First-principles data

## monoclinic lanthanum tungsten nitride LaWN₃ (space group C2/c, no. 15)
r2SCAN results
E_coh with spin-orbit coupling: 6.34 eV/atom

## monoclinic sodium hafnium vanadium sulfide Na₃HfV₂S₆ (space group C2/m, no. 12)
r2SCAN results
E_coh with spin-orbit coupling: 4.54 eV/atom

## trigonal rubidium potassium platinum carbide RbKPtC₂ (space group P3m1, no. 156)
r2SCAN results
E_coh with spin-orbit coupling: 4.54 eV/atom

## LaIrSi (space group P4/nmm)
r2SCAN results
E_coh with spin-orbit coupling: 5.97 eV/atom

## monoclinic sodium lithium tantalum oxide NaLi₄TaO₅ (space group C2/m, no. 12)
r2SCAN results
E_coh with spin-orbit coupling: 5.09 eV/atom

## monoclinic magnesium platinum chloride MgPtCl₆ (space group C2/m, no. 12)
r²SCAN+rVV10 results
E_coh with spin-orbit coupling: 3.09 eV/atom

## monoclinic potassium iridium chloride KIrCl₄ (space group C2/c, no. 15)
r²SCAN+rVV10 results
E_coh with spin-orbit coupling: 3.39 eV/atom

## orthorhombic rubidium sodium platinum phosphide RbNaPtP₂ (space group Cmcm, no. 63)
r2SCAN results
E_coh with spin-orbit coupling: 3.38 eV/atom